DFT results

1. bare Pd(111), surface Pd atom (bonded to 9 Pd, and to O of the adsorbate; level with the adsorbate-free surface's top heavy atom; one of 3 alike) beside the adsorbed product of the step H2O → OH* + H* (H2O dissociates at a bond to H), coverage 0.95 per nm²: PBEsol ΔSCF on r2SCAN+rVV10 geometries (remark: the product may have lower forms) Pd 3d5/2 BE (vs. E_F, one-point calibration to experiment) 334.95 eV, ΔBE(Pd 3d5/2) vs. the substrate peak -0.14 eV